Simulation summary

Formula, Space group, Case, Functional, E_strained − E_unstrained [meV/atom], Mean in-plane normal stress in the tension-positive convention [GPa]
PtPdNi2Si4, Pm, under biaxial strain of -2% in the (100) plane, CHGNet 0.3.0 (machine-learned potential), 4.448, -2.534